According to r²SCAN, Pt2Sn3Sb3 (space group R-3) has a density of 8.81 g/cm³, an energy above competing phases of -10 meV/atom, a cohesive energy of 3.99 eV/atom and a states at Fermi level of 0.22 per eV per atom.

According to r²SCAN+rVV10, K3MoS3 (space group P-62m) has a density of 2.65 g/cm³ and a cohesive energy of 3.66 eV/atom.

According to r²SCAN, HfOsSi (space group P4/nmm) has a density of 13.11 g/cm³, an energy above competing phases of 228 meV/atom, a cohesive energy of 7.06 eV/atom and a states at Fermi level of 0.32 per eV per atom.

According to r²SCAN, Sc3Ti2C5 (space group R-3m) (no spin) has a density of 4.11 g/cm³, a cohesive energy of 6.67 eV/atom and a states at Fermi level of 0.24 per eV per atom.

According to r²SCAN, Lu2HfH2O4 (space group Imm2) has a density of 9.71 g/cm³.

At the r²SCAN level, SrEuMgNbO6 (space group Cm) shows a density of 6.06 g/cm³, an energy above competing phases of 40 meV/atom and a cohesive energy of 6.04 eV/atom.

According to r²SCAN, BaGa2Se4 (space group P4/nbm) has a density of 4.81 g/cm³ and a cohesive energy of 3.83 eV/atom. When BaGa2Se4 (SrAl2Se4 type, Cccm) is measured, the density is 4.78 g/cm³ (directly measured density).

At the r²SCAN level, KAlTiO4 (space group I-4) shows a density of 2.43 g/cm³, an energy above competing phases of 44 meV/atom and a cohesive energy of 5.94 eV/atom.

According to r²SCAN, Cs2MnSnCl6 (space group Fm-3m) has a density of 3.58 g/cm³, an energy above competing phases of 17 meV/atom and a cohesive energy of 3.36 eV/atom.

According to r²SCAN, Li6NiCl8 (space group Fm-3m) has a density of 2.41 g/cm³, an energy above competing phases of -1 meV/atom and a cohesive energy of 3.50 eV/atom.

According to rev-vdW-DF2, Te2Br (space group I4/mmm) has a density of 4.56 g/cm³, an energy above competing phases of 180 meV/atom and a states at Fermi level of 0.64 per eV per atom. Experimentally, Te2Br (orthorhombic, Pnma) has a density of 5.8 g/cm³.

At the r²SCAN level, RbRuO3 (space group P-6m2) (no spin) shows a density of 4.82 g/cm³ and a cohesive energy of 4.46 eV/atom.

According to r²SCAN+rVV10, CuHgInI6 (space group C2) has a density of 4.84 g/cm³ and a cohesive energy of 2.19 eV/atom.

According to r²SCAN, CoPd2Be3 (space group P4/mmm) has a density of 8.08 g/cm³, a cohesive energy of 4.50 eV/atom and a states at Fermi level of 0.247 per eV per atom.

According to r²SCAN, Li3AlF6 (space group P21/c) has a density of 2.96 g/cm³, an energy above competing phases of 19 meV/atom and a cohesive energy of 4.82 eV/atom.

According to r²SCAN, Y3Co2B2N3 (space group I4/mmm) has a density of 4.40 g/cm³, a cohesive energy of 5.80 eV/atom and a states at Fermi level of 0.212 per eV per atom.